formula & symmetry & method & remark & result \\
\hline
SmBi2O4Cl & P4/mmm, #123 & DFT (r2SCAN) & doubtful: the cell isn't fully relaxed & magnetic moment per atom 0.6 μ_B/atom \\
Ba4CuAgSi6 & Fmm2 & DFT (r2SCAN) & - & wavenumber of the lowest-lying optical phonon at the Brillouin zone centre (negative if imaginary) 70.91 cm^-1 \\
W2Ru5Ir & Amm2, #38 & DFT (r2SCAN) & - & Θ_D (elastic) 485.3 K \\
AgGa2PSe2 & I-4m2 & DFT (r2SCAN) & - & calculated band gap E_g 0.7 eV \\
CaTa2Sb2O11 & Cm & DFT (r2SCAN) & - & ΔH_f -2.4 eV per atom \\
PdLi4 & Immm, #71 & PET-OMAD-S (machine-learned potential) & - & K_0 30 GPa \\
YB6 & Pm-3m, #221 & PET-MAD-S 1.6 (machine-learned potential) & - & average volume per atom 10 Å³/atom \\
Cd4SSeTe2 & I-42m, #121 & PET-MAD-S 1.6 (machine-learned potential) & - & Hill shear modulus 13.45 GPa; E_Hill 36.62 GPa; elastic constant C11 54.15 GPa; elastic constant C12 38.80 GPa; elastic constant C13 38.83 GPa; elastic constant C33 55.54 GPa \\